compound; space group; system; method; work function φ [eV]
CrRu3(11-20) slab; P-6m2; film thickness 6.7 Å; PBEsol; 4.47